Within r2SCAN meta-GGA, Al2Ni3Co2 (C2/m, #12) (remark: doubtful: it includes the strain energy of another functional's geometry) is found to have an enthalpy of formation of -0.33 eV/atom.

Within r²SCAN-L, Ir4W3MoZr4Hf4 (P-43m, #215) is found to have an enthalpy of formation of -0.46 eV/atom.